Computed values

| Compound | Space group | Case | Theory | Remark | Result |
|---|---|---|---|---|---|
| cubic Y2O3 | Ia-3 | Ge on Y's site next to a vacancy of Y, charge -1, spin 1/2, on the Y site with 6 O at a mean 2.28 Å and the Y site with 6 O at a mean 2.28 Å, about C1 symmetry, nucleus: O with 2 Y at 2.21 to 2.22 Å, with the most spin | DD-PBE0 on HSE06 geometries | this charge is never the stable one | isotropic hyperfine interaction with the oxygen-17 nucleus -38.0 MHz; ¹⁷O anisotropic HFCC A_aniso (A∥ = A_iso + 2A_aniso) -129 MHz; electric quadrupole interaction constant eQV_zz/h of O-17 -16.3 MHz; ∫(ρ↑ − ρ↓) dV over the atom's Voronoi cell 0.906 electrons |
| the gas-phase abstraction RuCl2(CO)3 + SiCl3 → RuCl(CO)3 + SiCl4 | - | - | PBE0-D3(BJ)//ωB97X-D3(BJ) | the same calculation in ωB97M-V missed its lab check on transition metals' reaction enthalpies | H(products) − H(reactants) at 298 K -152.4 kJ mol⁻¹ |
| aqueous F⁻ attack on cluster-modeled low-k organosilicate (Si(CH3)(OH)2-OSiH3) with Si-O bond rupture | - | 1 explicit waters beyond the reactants, c(etchant) = 1 mol/L, associative | ωB97M-V/SMD//B3LYP-D4 | this method missed its lab check; with so few waters the barrier may be far off | Gibbs energy of activation at 25 °C taken as the largest increase from the reactants or any preceding minimum 39.5 kJ mol⁻¹; decadic logarithm of the Eyring–Polanyi rate per bond in s⁻¹ at 25 °C with etchant at 1 mol dm⁻³ 5.9; dilute-limit log k at 25 °C (k = second-order Eyring rate constant per bond in M⁻¹ s⁻¹) 8.6 |
| reaction Ru(CH2CHCHCH2)(PhEt)* → Ru(CH2CHCCH2)(PhEt)* + H* on Ru(10-15) precovered with 1.2 PhEt per nm² | - | 1.69 nm² cell, PhEt: ethylbenzene | r2SCAN+rVV10//rev-vdW-DF2 | the same calculation in rev-vdW-DF2 missed its lab check on clean surfaces' barriers; an adsorbate's ring lies on the surface, and has nearly left its metal | activation barrier relative to the adsorbed reactant 0.66 eV |
| c-silicon | - | complex formed by a manganese interstitial and substitutional gold (Mn_{i}–Au_{Si}), charge -1, spin 5/2, about C3v symmetry, nucleus: Si with 4 Si at 2.32 to 2.44 Å and 1 Mn at 2.50 Å, 2.5 Å from the atom with the most spin, mean of 3 alike | HSE06 hybrid DFT | sensitive to the k-mesh; the isotropic part lacks core polarization | ²⁹Si isotropic hyperfine coupling constant 3.41 MHz; axial spin-dipolar term b of the ²⁹Si A-tensor (A∥ = a_iso + 2b) 1.01 MHz |
| the aqueous cleavage of the Si-N bond of Si(NH2)2F-N(SiH3)2 (a cluster model of silicon nitride) by water (helped by H3PO4) | - | 3 further explicit waters, etchant at 1 mol/L, associative path | LC-ωPBE-D3(BJ)/SMD//B3LYP-D4 | this method missed its lab check; probably overstates the barrier, as another protonated group would leave first; counts from a minimum that may not be reached; ωB97M-V's Si-N barriers are far below those from measured etch rates | overall free-energy barrier ΔG‡ (25 °C, largest climb from the reactants or any earlier minimum, even an off-pathway one) 42.3 kJ mol⁻¹; decadic logarithm of the Eyring–Polanyi rate per bond in s⁻¹ at 25 °C with etchant at 1 mol dm⁻³ 5.4 |
| initially clean (1-102) facet of α-phase Al2O3 with HBr adsorbed to a surface density of 4.1 × 10¹⁴ molecules/cm² | - | 1.22 nm² supercell | r2SCAN+rVV10 | - | avg. Bader partial charge prior to modification, surface Al binding 1 added Br 2.58 e; final-state mean Bader charge of surface aluminum bonded to 1 added Br 2.57 e; mean Al–O back-bond length before modification, for back bonds that stay intact, surface Al bonded to 1 of the added Br 1.869 Å; average length of the unbroken Al–O back bonds after surface modification, for surface Al atoms with 1 added Br attached 1.948 Å |
| cubic lanthanum oxide | - | aluminum on the lanthanum site (Al_{La}), at the 24d position, 6 × O at ⟨d⟩ = 2.45 Å | r2SCAN with HSE06 band edges | the carriers may be the host's own; r2SCAN misplaces the host's 4f levels; the host's gap may be too narrow; the carriers probably lie mostly on the host's atoms | E(0/-1) - E_VBM 4.54 eV; E_CBM - E(0/-1) 0.38 eV |
| AlAs (F-43m) with C on 6.25% of the As sites (1.4×10²¹ cm⁻³) | - | periodic array of neutral dopants, at the undoped r2SCAN lattice, no spin-orbit coupling | r2SCAN meta-GGA | the same calculation in HSE06 missed its lab check | optical mass m_opt of the pristine host in the rigid-band approximation (RBA) at equivalent hole doping 0.578 m_0; rigid-band unscreened plasma energy of the pristine host at equal hole density 1.80 eV |
| amorphous In-Zn oxide (In:Zn = 1:5) | - | Zn atom (bonded to 4 O; 3.81 Å from the defect) at an O vacancy holding one H (charge +1; as H on metal; the missing O was bonded to 2 In and 1 Zn; nearest metals Zn at 2.0 Å, In at 2.1 Å, In at 2.5 Å, Zn at 2.8 Å and Zn at 3.2 Å) | HSE06 on r2SCAN geometries | such values missed their lab check; a learned potential made the glass; the sign means little, as η is near 1 | C_Q(⁶⁷Zn) -25.3 MHz |
| O vacancy with added H and F near the interface of Si4O5N2 on Si(001) | - | a-Si4O5N2 side of interface 1, d = 0.3 Å | TASK | one site in one model; one charge is only metastable; its depth differs with its charge; the same calculation in HSE06 missed its lab check | (+2/+1) charge transition level above the Si VBM -0.56 eV; (+2/0) charge transition level above the Si VBM -1.06 eV; (+1/0) charge transition level above the Si VBM -1.56 eV |
| cubic Nb (niobium) | Im-3m, No. 229 | Mn impurity | r2SCAN meta-GGA | this method missed its lab check; this route is in doubt | equilibrium Ea for interstitial diffusion, from the ground-state site 2.72 eV |
| wurtzite gallium nitride | P6_3mc, No. 186 | complex formed by scandium on the gallium site and lithium on the gallium site (Sc_{Ga}–Li_{Ga}), charge 0, spin 1, about Cs symmetry, nucleus: Ga with 4 N at 1.93 to 1.96 Å, 1.96 Å from the atom with the most spin, mean of 2 alike | DD-PBE0 on HSE06 geometries | - | e²qQ/h for ⁶⁹Ga 14.0 MHz; ∫(ρ↑ − ρ↓) dV over the atom's Voronoi cell -0.003 electrons |
| heavily doped InGaZnO4 (R3m) in which 1.4×10²¹ antimony atoms per cm³ replace 11.1% of the zinc atoms | - | crystalline, Ga and Zn in distinct layers, ordered neutral dopants, lattice constants fixed at pristine r2SCAN values, dopant site symmetry m, SOC neglected | HSE06 on r2SCAN geometries | this method missed its lab check; another form is close in energy, and other methods may prefer it | rigid-band optical mass m*_opt along c of the undoped crystal at matched electron density 0.534 m_0; optical effective mass perpendicular to the c axis (undoped host, rigid bands, same electron concentration) 0.424 m_0 |
| a-In-Ga-O (cation ratio In:Ga = 1:1) | - | O atom (bonded to 3 Ga; 3.03 Å from the defect) at an O vacancy (charge 0; the missing O was bonded to 3 Ga; nearest metals Ga at 1.5 Å, Ga at 1.6 Å, Ga at 2.4 Å, In at 3.4 Å and Ga at 3.4 Å) | r2SCAN meta-GGA | such values missed their lab check; a learned potential made the glass | ¹⁷O NMR quadrupolar coupling parameter C_Q 5.23 MHz; electric field gradient asymmetry parameter 0.60 |
| oxygen vacancy near the HfO2/Ge(001) interface | - | within the amorphous HfO2 layer, 5.7 Å from its boundary with the upper (001) face of Ge (interface 1), bonded neighbors of the site: 3 Hf | HSE06 hybrid DFT | one site in one model; shallow levels aren't counted; a lower structure may be missing | equilibrium charge state for any Fermi level position in the Ge gap 2 e |
| Cl on O's site in amorphous In-Ga-Zn oxide (In:Ga:Zn = 2:1:2) | - | at an O site originally bonded to Zn at 1.88 Å, Ga at 2.07 Å, In at 2.16 Å, In at 2.34 Å, Fermi level at the conduction band minimum, against ½Cl2 and ½O2 | DD-PBE0 | a learned potential made the glass; not checked against measurements; one site in one model; includes a lasting rearrangement of the glass | formation energy in charge state +1 2.18 eV |
| fourth transition state in the aqueous cleavage of the Si-O bond of Si(NH2)2(OH)-OSiH3 (a cluster model of silicon oxynitride) by H2F3⁻ | - | 3 further explicit waters, etchant at 1 mol/L, associative path; at this point: Si-O breaks | B3LYP-D4/C-PCM | - | distance between the central Si and the leaving O 2.842 Å; magnitude of the imaginary wavenumber 112 cm-1 |
| the reaction AlH2(N(CH3)2)* → AlH2* + N(CH3)2* on Al-terminated Ni2Al3(10-11) | - | - | rev-vdW-DF2 | this method puts whole depositions too far uphill | reaction energy with each species adsorbed separately 0.06 eV |
| GaAlAs2 (P-4m2) with S on 6.25% of the As sites (1.4×10²¹ cm⁻³) | - | ordered alloy, periodic array of neutral dopants, at the undoped r2SCAN lattice, no spin-orbit coupling | LAK on r2SCAN geometries | not checked against measurements | CBM-referenced Gamma-valley energy of the dopant-free host 0.142 eV; change from undoped to doped in the band-edge-referenced energy of the conduction valley at k = 0 -0.135 eV; separation above the conduction band edge of the valley at 0.94 of the way from Γ to M, undoped host 0.247 eV; variation with doping of Ec − E_CBM for the valley at 0.94 of the way from Γ to M 0.067 eV |
| TiAl3 | I4/mmm | Br trapped at a vacancy of Ti, Br next to 3 Ti and 9 Al, one Al atom moved from its own site to a site of Ti | r2SCAN meta-GGA | - | Br LVM energy (lowest of 3 modes, fixed host) 19 meV; Br vibrational energy ħω (middle of three modes, frozen host lattice) 20 meV; highest vibrational mode energy ħω of Br (host atoms fixed) 21 meV |
| a-Ga-Zn-O (cation ratio Ga:Zn = 1:1) | - | O atom (bonded to 1 Ga and 2 Zn; 3.47 Å from the defect) at interstitial H (charge -1; as a hydroxyl; nearest metals Ga at 2.5 Å, Ga at 2.6 Å, Zn at 2.6 Å, Zn at 2.9 Å and Zn at 3.4 Å) | HSE06 on r2SCAN geometries | such values missed their lab check; a learned potential made the glass; metals trap two of the electrons; includes a lasting rearrangement of the glass | ¹⁷O NMR quadrupolar coupling parameter C_Q 4.17 MHz |
| Zn solute at the Σ9 (114)[1-10] STGB in fcc Ir | - | substitutional at Ir site, 3.19 solute atoms/nm² | r2SCAN + Landauer transport | this method missed its lab check on pure metals' clean boundaries; a lower structure may exist; may not be converged | excess specific resistance relative to the clean boundary 0.101 fΩ m²; resistance-area product 0.651 fΩ m²; mean electron reflectance 57.2 %; Landauer conductance per unit cross-sectional area 0.8783 ×10¹⁵ S/m² |
| nitrided SiO2 on 4H-SiC(11-20) | - | interstitial H (charge +1; 7.3 Å into the 4H-SiC from the interface; nearest its centre are H at 0.0 Å, C at 1.1 Å and Si at 1.9 Å) in a stack | PBEsol on HSE06 geometries | atoms' shifts narrowly missed their lab check; one small model of the interface | defect-induced ΔEB(C 1s) (initial state, one atom 3.3 Å from the defect center, lower of 2 distinct values there) 0.36 eV; defect-induced C 1s core-level binding energy shift (initial-state approximation, single atom at 3.3 Å from the defect centre, higher-valued of 2 groups there) 0.47 eV |
| a-In-Zn-O (cation ratio In:Zn = 2:1) | - | O atom (neighbours Zn at 1.98 Å (which has 4 O), In at 2.15 Å (5 O), In at 2.21 Å (6 O), In at 2.22 Å (5 O)), defect-free, melt-quenched sample 8 | r2SCAN meta-GGA | not checked against measurements; a learned potential made the glass | initial-state O 1s core-level shift (CLS) from the mean O binding energy in the defect-free film 0.08 eV |
| silicon (space group Fd-3m) with a substitutional magnesium concentration of 1.5×10²¹ atoms/cm³ (3.12 at.%) | - | periodically repeated neutral dopants, lattice constants fixed at the undoped r2SCAN values, no SOC | HSE06 on r2SCAN geometries | not checked against measurements; unreliable, as the coarse k-mesh may polarize the carriers falsely; its carriers are neither clearly free nor bound | conduction band edge spin splitting (minority minus majority) 0.045 eV |
| the aqueous cleavage of the Si-O bond of SiH(CH3)2-OSiH3 (a cluster model of a silylated oxide or low-k film) by acid hydrolysis with H3O⁺ | - | 3 further explicit waters, etchant at 1 mol/L, associative path | LC-ωPBE-D3(BJ)/SMD//B3LYP-D4 | this method missed its lab check; probably too high, as the hydronium must stay beside the bond | free energy of the pre-reaction complex with respect to the isolated reactants at 25 °C 42.4 kJ mol⁻¹; free energy ΔG of the reaction intermediate referenced to infinitely separated reactants (adduct, 25 °C) 87.3 kJ mol⁻¹; G_rel of the product complex (25 °C, reference: infinitely separated reactants) 52.1 kJ mol⁻¹ |
| the reaction Hf(N(CH3)2)CpN* → HfCpN* + N(CH3)2* on Hf/N-terminated HfN(100) | - | - | harmonic transition-state theory on rev-vdW-DF2 | this method missed its lab check on barriers | log10(k1/s⁻¹), forward step, T = 200 °C -1.7; log10(k1/s⁻¹), forward step, T = 300 °C 0.9; log10(k1/s⁻¹), forward step, T = 400 °C 2.7; 300 °C reverse rate constant per site at unit coverages, log10(k/s⁻¹) 7.0 |
| interstitial Cr solute atom in hydrogen-containing amorphous silicon nitride (SiN:H, 20% H) | - | in the 0 charge state, mean over the most stable site of each cell | DD-PBE0 on r2SCAN geometries | not checked against measurements; the glass is a bond-switching model; the guest binds to a flaw of the glass in some cells | solution energy relative to a free Cr atom -2.40 eV |
| interfacial N dangling bond backed by three Ga, with F added, in SiO2 on the polar faces of GaN | - | SiO2/GaN interface 2, nitrogen-polar (000-1) orientation of the GaN, 1.1 Å into the GaN | r2SCAN meta-GGA | one site in one model; the site was built around H, so may be tight; a lower structure may be missing; the passivant doesn't stay bonded at the defect; the defect moves or rebonds away from this site; not checked against measurements | F trapping energy relative to the F interstitial 4.9 Å into GaN (positive = bound), EF = EC of GaN 0.74 eV |
| a-In-Ga-O (cation ratio In:Ga = 1:2) | - | Ga atom (neighbours O at 1.83, 1.96, 2.05 and 2.07 Å; H at 1.68 Å; nearest metal Ga at 2.94 Å; 1.68 Å from the defect) at an O vacancy holding two H (charge 0; as two H on metals; the missing O was bonded to 1 In and 2 Ga; nearest metals Ga at 2.0 Å, Ga at 2.2 Å, In at 2.3 Å, Ga at 2.8 Å and Ga at 3.5 Å) | LAK ΔSCF on r2SCAN geometries | not checked against measurements; a learned potential made the glass | Ga 2p chemical shift in binding energy, referenced to the average of all Ga sites in the defect-free film -0.06 eV |
| pristine Cu(111) after an uptake of 18.2 O atoms nm⁻² | - | recoil ejection of O from the surface, O recoil perpendicular to and away from the surface, outermost site, 3 O–Cu surface bonds, cell area 0.66 nm², 0 K | r2SCAN molecular dynamics | not checked against measurements | estimated residual outward kinetic energy of O after escape, for a recoil energy of 7.122 eV 0.16 eV; estimated residual outward kinetic energy of O after escape, for a recoil energy of 9.758 eV 2.76 eV |